Computed values

When a normal Al-O bond in the near-interface region of the Al2O3/4H-SiC(0001) stack (1.3 Å into the amorphous Al2O3 from interface 1, the Si face, (0001), of 4H-SiC against Al2O3, total charge 0, reaction: Al-O + H2 → Al-H + H-O) is calculated with HISS + transition-state theory with a kT/h prefactor (remark: one path at one site in one model; the bonds that change differ from those named; not checked against measurements), the log10 of the zero-point-corrected forward rate per second (at 125 °C) is -3.3, the log10 of the zero-point-corrected forward rate per second (at 400 °C) is 3.6, the log10 of the zero-point-corrected reverse rate per second (at 125 °C) is 8.6 and the log10 of the zero-point-corrected reverse rate per second (at 400 °C) is 10.6.